Computed values

At the r²SCAN level, Sc<sub>4</sub>FeAl (C2/c) shows a volume of 21.2 Å³/atom.
At the r2SCAN+rVV10 level, NiPd3Te8 (C2/m) shows a reflectance (450 nm) of 70 %, a reflectance (550 nm) of 75 %, a reflectance (633 nm) of 76 % and a reflectance (650 nm) of 76 %.
At the r²SCAN level, ScAu<sub>4</sub>Zn<sub>3</sub> (P4/mmm) shows an interband ε2 (0.5 eV) of 77, an interband ε2 (0.75 eV) of 46, an interband ε2 (1 eV) of 41, an interband ε2 (1.25 eV) of 23, an interband ε2 (1.5 eV) of 16 and an interband ε2 (2 eV) of 13.
According to r2SCAN+U, AgNiF6 (P21/c) has a distance to the next valence band of its spin of 0.53 eV.
According to r²SCAN, BaPd<sub>2</sub>Si (P6<sub>3</sub>/mmc) has an interband ε2 (3 eV) of 5.3 and an interband ε2 (5 eV) of 5.7.
At the HSE level, Na<sub>2</sub>PaSb<sub>2</sub>Se<sub>6</sub> (C2/m) shows a calculated least direct gap of 1.62 eV.
At the r²SCAN level, Cd<sub>2</sub>PaVO<sub>6</sub> (R3) shows an electrons per atom (filled shells, V 3d) of 3.1, a band centre from the valence band top (filled shells, V 3d) of -2.39 eV, an electrons per atom (filled shells, O 2p) of 4.9 and a band centre from the valence band top (filled shells, O 2p) of -4.35 eV.
According to r²SCAN, Sc<sub>2</sub>HfRh<sub>4</sub>Zn (R-3m) has a states at Fermi level with spin-orbit coupling of 0.23 per eV per atom and a cohesive energy with spin-orbit coupling of 5.53 eV/atom.